| formula | space group | case | functional | remark | result | observed |
|---|---|---|---|---|---|---|
| elemental nitrogen | P1̄ | at 1 GPa | r2SCAN-L | - | directional harmonic mean hole mass ⟨1/mh*⟩⁻¹ 4.664 m_0 | - |
| Au2AgPd2Zn2 | C2/m | - | DFT (PBEsol) | - | E_form -0.27 eV per atom | - |
| ordered Hf₀.₅Ti₀.₅WSi₂ | Pmmm | - | DFT (r2SCAN) | - | calculated E_gap 0.00 eV | - |
| ordered FeSi₄As₁.₅P₂.₅ | P1 | P1 order with 42% unlike pairs | PET-OMat-S (machine-learned potential) | - | E_form -0.21 eV per atom | - |
| ordered GaP₀.₅Sb₀.₅ | P3m1 | P3m1 order with 38% unlike pairs | DFT (PBEsol) | - | E_form -0.17 eV per atom | - |
| thortveitite-type Sc2Ge2O7 | C2/m | - | r2SCAN50 | - | onset of the high-absorption region (α ≥ 10/μm) 10.04 eV; 589 nm reflectivity 6.118 %; refractive index at 589 nm 1.657; extinction coefficient k at 589 nm 0.000; refractive index at 193 nm 1.772; extinction coefficient k at 193 nm 0.000 | refractive index = 1.847 |
| Li₃CoC₄ | Immm | - | DFT (PBEsol) | doubtful: two programs disagree under PBEsol | cell volume per atom 9.8 Å³ per atom | - |
| C₃H₅AuClN | P2₁/m | at 4 GPa | HSE06+BSE | - | ground-state direct-exciton binding energy 1.286 eV; excitation energy of the lowest-lying bright excitonic state 2.998 eV; refractive index n at 589 nm with electron-hole interaction 2.101 | - |
| LiLa₂FeO₆ | R3̄ | -1% biaxial strain in the (11-20) plane | r2SCAN+rVV10 | not the ground state; doubtful | me* 1.43 m_0 | - |
| SrGeSe₂ | Pmc2₁ | - | hybrid DFT (HSE06) | - | calculated E_gap 1.19 eV | - |
| Y3FeInS7 | P63 | - | DFT-LDA | - | calculated min. direct gap 0.492 eV | - |
| CoPtNiGa | P4/nmm | - | MACE-MPA-0 (machine-learned potential) | - | bulk modulus K 183 GPa | - |
| BaRhIrSi₂ | I4̄m2 | - | PET-OMat-S (machine-learned potential) | - | lowest zone-centre optic mode frequency (negative when imaginary) 85.91 cm-1 | - |
| Sr2PbSb2 | Cmc21 | - | vdW-DF-cx | - | calculated E_gap 0.35 eV | - |
| Co₃Ir₂Si₅ | P4/mmm | - | DFT-LDA | - | net magnetization 0.06 μB per atom | - |
| Sc₂TaPO₈ | Cmmm | at 6 GPa | hybrid DFT (HSE06) | - | calculated E_gap 3.07 eV | - |